1. trigonal Cr3TaCN3 in P3m1, trigonal, (11-20) surface plane, film 5.5 angstroms in thickness: PBEsol (remark: doubtful) density of electronic states g(E) within roughly 0.2 eV on either side of the Fermi level 0.833 states/eV per atom